HfV2Ta6C6 (Immm)
functional: DFT-r2SCAN
density of states within about 0.4 eV of the Fermi energy: 0.431 states/eV per atom
ΔH_mix relative to HfTa₂C₂ (Immm) and VTa₂C₂ (Immm): 37.58 meV atom⁻¹

cubic Fe₂NiGa (F4̄3m)
functional: DFT (LDA)
density of states within about 0.4 eV of the Fermi energy: 0.767 states/eV per atom
spin polarization P close to the Fermi level: -31.75 %
largest single-site spin moment (m_max): 2.528 μB

tetragonal Mo₅Ag₂ (I4/mmm), substitutional In impurity at the Ag site (In_Ag), substituted fraction x = 1/10
functional: DFT (LDA)
remark: doubtful: the cells may differ in a second way, such as a distortion that only some of them made, so their differences needn't come from the stated change
density of states within about 0.4 eV of the Fermi energy: 0.732 states/eV per atom

orthorhombic Nb₄Cr₄Sn (Imm2)
functional: DFT (LDA)
density of states within about 0.4 eV of the Fermi energy: 0.923 states/eV per atom